reaction Ru(tmm)(CO)3* → Ru(tmm)(CO)2* + CO* on Ru(10-15) precovered with 8.9 CO per nm², 1.69 nm² cell, tmm: trimethylenemethane / RPBE//rev-vdW-DF2 (remark: an adsorbed state may be short-lived; the reactant is unbound in this method, so this means little) / activation barrier from the adsorbed reactant 0.36 eV
the reaction Ir(hfac)(CO)2* → Ir(CO)2* + hfac* on Ir(111) precovered with 1.2 hfac per nm², 1.61 nm² cell, hfac: hexafluoroacetylacetonate / RPBE//rev-vdW-DF2 (remark: the barrier may be too high, as the path starts above the reactants' lowest state; DFT didn't follow the whole path) / activation barrier from the adsorbed reactant 2.85 eV / energy of the transition state relative to the gas-phase reactant 2.36 eV